When an O atom (bonded to 2 Ga; to 1 In and 2 Ga without the defect; 2.68 Å from the defect) at an O vacancy holding one H (charge -1; as H on metal; the missing O was bonded to 2 In, 1 Ga and 1 Zn; nearest metals Zn at 1.6 Å, Ga at 2.2 Å, In at 2.4 Å, Ga at 3.1 Å and In at 3.3 Å) in InGaZnO4 in the amorphous phase is calculated with LAK on r2SCAN geometries (remark: such values missed their lab check; a learned potential made the glass; metals trap two of the electrons, and in HSE06 such forms are almost never as stable as charge +1; the sign means little, as η is near 1), the ¹⁷O quadrupolar coupling constant C_Q is -4.38 MHz.